Q: What does GGA-PBEsol give for Cu3Au-type ScIr3(111) (slab thickness = 9.0 Å)?
A: The density of states within about 0.2 eV of the Fermi level is 1.000 states/eV per atom.

Q: What does GGA-PBEsol give for Cu3Zn2 [Immm]?
A: The density of states within about 0.2 eV of the Fermi level is 0.282 states/eV per atom.